First-principles data

Q: What does r²SCAN give for tetragonal Ag2GeRaS4 [I-42m, No. 121]?
A: The density is 5.45 g/cm³, the energy above competing phases is -28 meV/atom and the cohesive energy is 3.77 eV/atom.

Task: estimate the r2SCAN+U result for monoclinic LiMoO3 [Cc, No. 9].
Answer: density 4.90 g/cm³ and energy above competing phases 91 meV/atom

Task: estimate the r²SCAN result for ZnHfN2 [P3m1].
Answer: density 9.37 g/cm³, energy above competing phases -69 meV/atom and cohesive energy 5.55 eV/atom

Task: estimate the r²SCAN result for monoclinic CuPS3Tl [P2_1/c, No. 14].
Answer: density 4.82 g/cm³, energy above competing phases -7 meV/atom and cohesive energy 3.47 eV/atom

Task: estimate the r²SCAN result for triclinic Al23B50 [P-1, No. 2].
Answer: density 3.09 g/cm³, energy above competing phases -21 meV/atom, cohesive energy 5.44 eV/atom and states at Fermi level 0.09 per eV per atom

Task: estimate the r2SCAN+rVV10 result for monoclinic AsCdP [C2, No. 5].
Answer: density 5.17 g/cm³, energy above competing phases 15 meV/atom and cohesive energy 2.79 eV/atom

Q: What does r2SCAN+rVV10 give for monoclinic SbSe4U [C2/m, No. 12]?
A: The density is 6.37 g/cm³, the energy above competing phases is 52 meV/atom and the cohesive energy is 4.12 eV/atom.

Task: estimate the GGA-PBEsol result for orthorhombic N3ScZr2 [Immm, No. 71].
Answer: density 6.45 g/cm³, energy above competing phases -1 meV/atom and states at Fermi level 0.27 per eV per atom

Task: estimate the r2SCAN+U+rVV10 result for trigonal AsNiO3 [P-31m, No. 162].
Answer: density 4.86 g/cm³ and energy above competing phases 100 meV/atom

Q: What does r²SCAN give for rhombohedral As2Ba3O6 [R-3m, No. 166]?
A: The density is 5.45 g/cm³ and the cohesive energy is 5.06 eV/atom.

Q: What does r2SCAN+rVV10 give for rhombohedral Ca6N2Te3 [R-3c, No. 167]?
A: The density is 4.00 g/cm³, the energy above competing phases is -76 meV/atom and the cohesive energy is 4.34 eV/atom.

Q: What does HSEsol give for monoclinic Ca7CrSe16Sn4 [C2/m, No. 12]?
A: The density is 4.60 g/cm³ and the energy above competing phases is 68 meV/atom.